First-principles data

According to PBEsol, the (010) surface plane of orthorhombic TiNbMo2 in Imm2 (film 8.8 angstroms in thickness) has a ⟨dNN⟩ of 2.619 Å, a height difference between the highest and lowest nuclei in the film of 6.574 Å and a minimum atomic pair distance r_min of 2.580 Å.
At the PBEsol level, monoclinic Cu5Zn2 in C2/m shows a mean density of states in a window of roughly ±0.2 eV centred on EF of 0.267 states/eV per atom.